{"formula": "orthorhombic CaLaRhNi", "sg": "Amm2, no. 38", "xc": "PET-OMat-S (machine-learned potential)", "Voigt–Reuss–Hill shear modulus [GPa]": 22.39, "E_VRH [GPa]": 58.65, "VRH Poisson's ratio": 0.310, "longitudinal sound speed in the polycrystalline material [km s⁻¹]": 3.627, "polycrystalline transverse sound velocity [km s⁻¹]": 1.903, "Debye temperature derived from elastic moduli [K]": 223.2}
{"formula": "rhombohedral Mg2Zn5Se7", "sg": "R3m, no. 160", "xc": "PET-OMat-S (machine-learned potential)", "Voigt–Reuss–Hill shear modulus [GPa]": 22.88, "E_VRH [GPa]": 59.85, "C11 [GPa]": 84.89, "C12 [GPa]": 38.93, "C13 [GPa]": 30.31, "C33 [GPa]": 98.89}
{"formula": "trigonal Ag2GaInO4", "sg": "P-3m1, no. 164", "xc": "PBEsol", "Voigt–Reuss–Hill shear modulus [GPa]": 35.96, "E_VRH [GPa]": 99.10, "C11 [GPa]": 186.5, "C12 [GPa]": 84.37, "C13 [GPa]": 89.24}
{"formula": "tetragonal Ta3TiMo2", "sg": "P4/mmm, no. 123", "xc": "MACE-MPA-0 (machine-learned potential)", "Voigt–Reuss–Hill shear modulus [GPa]": 60.40, "E_VRH [GPa]": 164.6, "C11 [GPa]": 351.9, "C12 [GPa]": 139.5, "C13 [GPa]": 137.2, "C33 [GPa]": 281.4}